{"formula": "missing oxygen atom in amorphous In-Zn oxide with an In-to-Zn atomic ratio of 5:1", "case": "174-atom supercell, sample 3", "xc": "HISS", "remark": "a learned potential made the glass; not checked against measurements; corrected for the glass's own relaxation", "thermodynamic (+2/0) level measured downwards from the conduction band minimum, with the site optimized separately for each charge state [eV]": -0.32}
{"formula": "molecular O2 interstitial defect in low-density a-InGaZnO4 (4.75 g/cc)", "case": "void-adjacent site whose q = 0 configuration is triplet O2 bound end-on to Zn, O–Zn = 2.49 Å, distal O not metal-bound", "xc": "DD-PBE0", "remark": "a learned potential made the glass; not checked against measurements, and a related check on crystals missed; one site in one model", "(0/2-) charge transition level below the CBM [eV]": 0.78, "(0/-) charge transition level below the CBM [eV]": 1.21, "(-/2-) charge transition level below the CBM [eV]": 0.35}
{"formula": "interstitial oxygen in amorphous indium gallium zinc oxide (In:Ga:Zn = 1:3:6)", "case": "at a site where it rests at charge 0 as a peroxide ion, with O bonded to Ga at 1.92 Å, Zn at 2.13 Å, Zn at 2.19 Å, and O bonded to Zn at 2.08 Å, Ga at 2.08 Å", "xc": "r²SCAN", "remark": "a learned potential made the glass; not checked against measurements, and a related check on crystals missed; the RPA puts such levels lower in energy; one site in one model; includes a lasting rearrangement of the glass", "(0/2-) charge transition level below the CBM [eV]": 1.11}
{"formula": "F_O defect in a-In-Ga-Zn-O with a cation ratio of In:Ga:Zn = 1:4:1", "case": "mean of the values at the individual sites", "xc": "HSE06 (relaxed in HSE06)", "remark": "a learned potential made the glass; not checked against measurements; some of its traps are shallow in r2SCAN, and may ionise in a larger cell", "(+/-) charge transition level below the CBM [eV]": -0.44}
{"formula": "peroxide O-O bond arising from self-trapping of holes (net charge +2) in amorphous In-Ga-Zn-O with [In]:[Ga]:[Zn] = 1:1:2", "case": "in a few-Å radius around an O site at the VB edge, original nearest neighbors Zn 1.88 Å, Zn 1.90 Å, Zn 1.91 Å", "xc": "HSE", "remark": "a learned potential made the glass; not checked against measurements, and a related check on crystals missed; one site in one model; includes a lasting rearrangement of the glass", "(2+/0) charge transition level below the CBM [eV]": 1.83, "(2+/0) charge transition level above the VBM [eV]": 0.64}
{"formula": "interstitial hydrogen in amorphous indium gallium zinc oxide (In:Ga:Zn = 4:2:3)", "case": "sample average", "xc": "r²SCAN", "remark": "a learned potential made the glass; not checked against measurements; the RPA puts such levels lower in energy; some of its traps are shallow in r2SCAN, and may ionise in a larger cell", "thermodynamic (+1/-1) level measured downwards from the conduction band minimum, with the site optimized separately for each charge state [eV]": -0.96}
{"formula": "V_O in a-In-Ga-Zn-O (In:Ga:Zn = 1:1:4)", "case": "mean of the values at the individual sites", "xc": "HSE", "remark": "a learned potential made the glass; not checked against measurements; the RPA puts such levels lower in energy; some of its traps are shallow in r2SCAN, and may ionise in a larger cell", "(2+/0) charge transition level below the CBM [eV]": -0.01, "energy of the conduction band minimum relative to the (+2/0) transition level, after any downhill hop at each charge [eV]": -0.15, "(+2/0) level depth below EC, both charge states fixed at one site [eV]": 0.18}
{"formula": "substitutional chlorine impurity (Cl_O) in an amorphous oxide of Ga and Zn in the atomic ratio 5:1", "case": "O site originally coordinated by two Ga at 1.90 and 1.92 Å and two Zn at 2.01 and 2.12 Å", "xc": "HSE", "remark": "a learned potential made the glass; not checked against measurements; one site in one model", "(+/-) charge transition level below the CBM [eV]": -0.15}
{"formula": "an interstitial O2 molecule in amorphous In-Ga oxide (In:Ga = 1:1)", "case": "at a site beside a void where it rests at charge 0 as a triplet O2 molecule, with O bonded to no metal, and O bonded to no metal", "xc": "HISS", "remark": "a learned potential made the glass; not checked against measurements, and a related check on crystals missed; one site in one model", "(0/2-) charge transition level below the CBM [eV]": 1.27, "(0/-) charge transition level below the CBM [eV]": 1.08, "(-/2-) charge transition level below the CBM [eV]": 1.45}
{"formula": "substitutional fluorine impurity (F_O) in an amorphous oxide of In and Ga in the atomic ratio 1:5", "case": "O site, originally CN = 3 with r(O–Ga) = 1.80, 1.85, 1.95 Å", "xc": "HISS", "remark": "a learned potential made the glass; not checked against measurements; one site in one model", "(+/-) charge transition level below the CBM [eV]": 0.18}
{"formula": "oxygen interstitial in a-In2O3", "case": "peroxo species when q = 0, r(O–In) = 2.22, 2.28, 2.34 Å and, for the partner atom, r(O′–In) = 2.15, 2.51 Å", "xc": "HSE06 (relaxed in HSE06)", "remark": "a learned potential made the glass; not checked against measurements, and a related check on crystals missed; the RPA puts such levels lower in energy; one site in one model", "(0/2-) charge transition level below the CBM [eV]": 0.46}
{"formula": "interstitial O in amorphous In-Ga-Zn oxide (In:Ga:Zn = 2:3:1)", "case": "at a site where it rests at charge 0 as a peroxide ion, with O bonded to Ga at 1.89 Å, In at 2.37 Å, and O bonded to Ga at 1.94 Å, In at 2.20 Å", "xc": "HSE", "remark": "a learned potential made the glass; not checked against measurements, and a related check on crystals missed; a single hole may be bound too weakly; one site in one model", "(0/-) charge transition level below the CBM [eV]": 0.46, "(-/2-) charge transition level below the CBM [eV]": 1.26, "(0/-) charge transition level above the VBM [eV]": 2.06, "(-/2-) charge transition level above the VBM [eV]": 1.26}